Simulation summary

| compound | symmetry | method | volume [Å³ per atom] |
|---|---|---|---|
| Al2Ga3N3P2 | Cm, no. 8 | DFT (PBEsol) | 14 |
| tungsten platinum sulfide WPt3S8 | C2/m, no. 12 | rVV10 | 19 |